WC (tungsten monocarbide) (space group P-6m2, hexagonal), unsupported (0001) film with a thickness of 0.71 nm, made, 5 atomic planes, W termination on each side, ordered N adsorption on the top surface at 6.8 atoms nm⁻² by DFT-r2SCAN (remark: not checked against measurements) → energy of adsorption per nitrogen atom from 1/2 N2, negative when bound, neglecting zero-point vibrations -1.94 eV
NiSi (space group Pnma), free-standing 3 nm thick (010) film, 18 atomic layers, with 3.5 N atoms/nm² adsorbed in an ordered layer on the top face by PBEsol on rescaled r²SCAN geometries (remark: not checked against measurements) → energy of adsorption per nitrogen atom from 1/2 N2, negative when bound, neglecting zero-point vibrations -1.16 eV
CuAl2 (copper dialuminide) (space group I4/mcm, tetragonal), unsupported (100) film with a thickness of 0.8 nm, made, 8-atomic-layer slab with two Al-terminated surfaces, each cleaved 1.09 Å above the underlying Al layer, top side carrying an ordered N adlayer of 3.5 × 10¹⁴ atoms/cm² by DFT-r2SCAN (remark: not checked against measurements; partly reconstructed from the ideal cut) → energy of adsorption per nitrogen atom from 1/2 N2, negative when bound, neglecting zero-point vibrations -1.27 eV
NbAs (niobium monoarsenide) (space group I4_1md, tetragonal), unsupported (100) film with a thickness of 0.69 nm, made, 4 atomic layers thick, top surface covered by an ordered nitrogen overlayer at 2.4 atoms nm⁻² by RPBE on rescaled r²SCAN geometries (remark: not checked against measurements) → energy of adsorption per nitrogen atom from 1/2 N2, negative when bound, neglecting zero-point vibrations -2.40 eV